{"formula": "barium titanium tantalum oxide Ba2TiTaO6", "sg": "No. 225", "xc": "WC", "remark": "doubtful", "density of states within about 0.4 eV of the Fermi level [states/eV per atom]": 0.217}
{"formula": "Ca3Mg4La intermetallic", "sg": "No. 123", "case": "neutral magnesium vacancy (next to 4 Ca and 4 La), 32-atom simulation cell", "xc": "DFT (PBEsol)", "density of states within about 0.4 eV of the Fermi level [states/eV per atom]": 0.976}
{"formula": "Sn2Si5", "sg": "P1", "case": "Ge substituting for Si (site 7 of 10), 1 in 20", "xc": "HSEsol+SOC", "density of states within about 0.4 eV of the Fermi level [states/eV per atom]": 0.050}
{"formula": "RbFeS2", "sg": "C2/c", "case": "(001) surface, 4.8 Å film", "xc": "DFT (PBEsol)", "ionization potential [eV]": 4.46}
{"formula": "stannite Cu2ZnSiS4", "sg": "I-42m", "case": "In substituting for Zn, 1 in 4", "xc": "r2SCAN meta-GGA", "lattice constant a [Å]": 5.330, "lattice constant c [Å]": 10.36, "mean distance from the doped site to its 4 nearest neighbours [Å]": 2.598, "change in volume per atom [%]": 2.768}
{"formula": "nickel oxide NiO2", "sg": "No. 186", "case": "isolated sheet, 1 monolayer", "xc": "HSE06+D3", "calculated smallest direct gap [eV]": 3.255}
{"formula": "Sc3Ag2Ga4 intermetallic", "sg": "No. 12", "case": "(001) facet, 7.3-Å-thick slab", "xc": "DFT (PBEsol)", "surface energy [J/m2]": 1.24}
{"formula": "Ta2CrS5Se", "sg": "No. 8", "case": "isolated sheet, 2 layers thick", "xc": "r2SCAN+D3(BJ)", "density of states within about 0.2 eV of the Fermi level [states/eV per atom]": 0.362, "spin polarisation near the Fermi level [%]": -100, "largest spin moment on one atom [μB]": 2.265}
{"formula": "beryllium copper iodide BeCu2I4", "sg": "No. 121", "case": "platinum incorporated on the copper sublattice, substitution level 1/10", "xc": "r2SCAN meta-GGA", "lattice constant a [Å]": 6.042, "lattice constant c [Å]": 11.40, "mean distance from the doped site to its 4 nearest neighbours [Å]": 2.690, "change in volume per atom [%]": 0.185}
{"formula": "indium scandium oxide InScO3", "sg": "No. 160", "case": "(11-20) facet, 5.1-Å-thick slab", "xc": "r2SCAN meta-GGA", "surface energy [J/m2]": 1.36}
{"formula": "ordered Sr2Si0.5Ge0.5O4", "sg": "No. 7", "xc": "r2SCAN meta-GGA", "formation energy [eV/atom]": -3.05}
{"formula": "Pd3In", "sg": "P63/mmc", "case": "(0001) surface, 6.8 Å film", "xc": "DFT-LDA", "remark": "doubtful", "work function [eV]": 5.17}
{"formula": "ordered Mg1.5Zn1.5La", "sg": "No. 160", "case": "aluminum incorporated on the zinc sublattice (site 1 of 3), substitution level 1/12", "xc": "HSE06 hybrid DFT", "density of states within about 0.4 eV of the Fermi level [states/eV per atom]": 0.358}
{"formula": "Gd2O3", "case": "(11-20) film, about 7 Å thick, with Sc for the outermost Gd", "xc": "DFT (PBEsol)", "ionization potential [eV]": 4.98}
{"formula": "NbMoGe4", "sg": "C2/m", "xc": "DFT (PBEsol)", "calculated band gap [eV]": 0.00}
{"formula": "AgBiSF2", "sg": "No. 63", "case": "(100) facet, 3.8-Å-thick slab", "xc": "r2SCAN meta-GGA", "electron affinity [eV]": 3.02}
{"formula": "Ga4SiO8", "sg": "No. 12", "case": "(001) facet, 15.1-Å-thick slab", "xc": "r2SCAN meta-GGA", "ionization potential [eV]": 6.94}
{"formula": "Zr5NbAu2 intermetallic", "sg": "No. 115", "xc": "OFR2", "density of states within about 0.4 eV of the Fermi level [states/eV per atom]": 0.878, "energy of mixing from Nb3Au and Zr3Au in the Pm-3n structure [meV/atom]": -3.840}
{"formula": "Sc8Ru2ZnCu", "sg": "I4/mmm", "xc": "DFT-LDA", "density of states within about 0.4 eV of the Fermi level [states/eV per atom]": 1.099}
{"formula": "ordered Cd0.75Zn0.25S0.5Te0.5", "sg": "No. 25", "xc": "CAM-B3LYP", "calculated widest gap near the Fermi level [eV]": 3.797, "calculated gap between filled and empty levels [eV]": 3.797}
{"formula": "MgLaNiAl", "sg": "Cmc21", "case": "(110) surface, 7.9 Å film", "xc": "HSE06 hybrid DFT", "density of states within about 0.2 eV of the Fermi level [states/eV per atom]": 0.506}
{"formula": "NbMo5 intermetallic", "sg": "No. 12", "case": "(010) facet, 8.9-Å-thick slab", "xc": "HSE03", "remark": "doubtful", "density of states within about 0.2 eV of the Fermi level [states/eV per atom]": 0.592}
{"formula": "CrAl", "sg": "Imma", "case": "(110) surface, 11.0 Å film", "xc": "DFT (PBEsol)", "remark": "doubtful", "density of states within about 0.2 eV of the Fermi level [states/eV per atom]": 0.801, "spin polarisation near the Fermi level [%]": 1.46, "largest spin moment on one atom [μB]": 2.203}
{"formula": "lanthanum platinum gold silicide LaPtAuSi2", "sg": "No. 129", "case": "(100) facet, 12.9-Å-thick slab", "xc": "HSE06 hybrid DFT", "work function [eV]": 4.13}